K₂MgGeSe₄, thin (100)-oriented layer, approximately 12 Å thick, indexed in the unit cell of the ordered structure / HSE06 / calculated band gap: 3.1 eV
Bi₃Te₄, freestanding sheet / vdW-DF-C09 (remark: doubtful) / density of states within about 0.4 eV of the Fermi level: 0.448 states/eV per atom
scheelite-type ScVO4 [I41/a], (001) surface, 7.9 Å film / SevenNet-0+D3(BJ) (machine-learned potential) / surface energy: 0.7 J/m2
CsPdTe [C2/m] / HSE06 (remark: doubtful: it includes the strain energy of another functional's geometry) / energy of formation: -0.9 eV/atom
FePt₅ [#123] / r²SCAN / density of states within about 0.2 eV of the Fermi level: 1.183 states/eV per atom / spin polarisation near the Fermi level: -11.31 % / largest spin moment on one atom: 3.275 μB
RbCl [#160], S_Cl center (site 2 of 2), S doping level: 7.14% / rMGGAC / net spin moment of the cell: 0.999 μB
MgZrN₂, thin (001)-oriented layer, t_film ≈ 11 Å, surface ∥ parent {11-20}_hex / PBEsol / electron affinity: 2.0 eV
L12 VCo₃, (311) facet, 5.2 Å thick layer / PBEsol (remark: doubtful) / net moment: 0.6 μB/atom
Zr3Ti3Ir2 [R32] / HSE06 (remark: doubtful: it includes the strain energy of another functional's geometry) / energy of mixing from Ti3Ir and Zr3Ir in the Pm-3n structure: 36.84 meV/atom
calcite-type NiCO₃, Oᵢ× center, 40 atoms per supercell, pure elements as reference / r²SCAN (remark: not the ground state) / defect formation energy: 3.6 eV
BaMgAu2Zn2 [C2/m], neutral O interstitial, 24-atom cell / r2SCAN+D3(BJ)-ATM / density of states within about 0.4 eV of the Fermi level: 0.351 states/eV per atom
Zr₃IrRh₂Zn₃ [#189], (10-10) facet, 18.8 Å thick layer / r²SCAN / density of states within about 0.2 eV of the Fermi level: 0.711 states/eV per atom